Compound & Space group & System & Functional & Remark & Result \\
\hline
rhombohedral AgYS$_2$ & No. 160 & - & PBEsol & - & hole mass (harmonic mean over directions) 0.516 m_e; median energy of the optical transitions 4.887 eV \\
triclinic C$_{14}$H$_{12}$Ag$_2$F$_6$N$_4$O$_4$ & No. 2 & - & rVV10 & doubtful & hole mass (harmonic mean over directions) 2.826 m_e \\
CaMg2S3 & C2/m & - & r2SCAN & - & hole mass (harmonic mean over directions) 0.554 m_e; shear modulus (Hill average) 48.17 GPa; Young's modulus (Hill average) 118.1 GPa; Poisson's ratio (Hill average) 0.226; longitudinal speed of sound in a polycrystal 7.189 km/s \\
tetragonal calcium carbide & No. 139 & +4.5% biaxial strain in the (001) plane & PBEsol & - & hole mass (harmonic mean over directions) 2.036 m_e; energy relative to the unstrained cell 21.63 meV/atom; mean in-plane stress, positive in tension 4.533 GPa \\
trigonal ordered AgIn$_{0.5}$Ga$_{0.5}$O$_2$ & No. 162 & - & r2SCAN & doubtful & hole mass (harmonic mean over directions) 2.090 m_e \\
orthorhombic Sr$_2$BiPO$_6$ & No. 36 & on the lattice of Ca2BiPO6 & PBEsol & doubtful & hole mass (harmonic mean over directions) 7.430 m_e \\
monoclinic C$_2$H$_4$O$_2$SSe & No. 7 & -3% uniaxial strain along [010] & rVV10 & doubtful & hole mass (harmonic mean over directions) 1.583 m_e \\
C18H10O4 & P-1 & - & LDA & doubtful & hole mass (harmonic mean over directions) 0.925 m_e \\
tetragonal ScPb$_2$TaO$_6$ & No. 123 & at 16 GPa & vdW-DF-cx & doubtful & hole mass (harmonic mean over directions) 0.436 m_e \\
C23H11F5Se2S2 & P-1 & - & r2SCAN+D3(BJ) & - & hole mass (harmonic mean over directions) 4.527 m_e; shear modulus (Hill average) 4.42 GPa; Young's modulus (Hill average) 11.58 GPa; Poisson's ratio (Hill average) 0.310 \\
Al2B4As3PSb2 & Cm & +1.5% uniaxial strain along [010] & r2SCAN & - & hole mass (harmonic mean over directions) 0.253 m_e; energy relative to the unstrained cell 2.243 meV/atom; uniaxial stress, positive in tension 2.646 GPa \\
trigonal Mg$_3$Cd$_2$HgSe$_6$ & No. 156 & at 8 GPa & TASK & - & hole mass (harmonic mean over directions) 0.465 m_e \\